Simulation summary

Crystal  Method  Remark  Dissociation energy at 0 K [eV]
Te(SiH3)Cl⁻(g) → TeCl⁻(g) + SiH3(g)  ωB97M-V//ωB97X-D3(BJ)  not checked against measurements  2.11
loss of N2⁺ from gaseous Mo(CO)5(N2)⁺ to leave neutral Mo(CO)5  ωB97M-V//ωB97X-D3(BJ)  not checked against measurements; far from the other functionals  8.99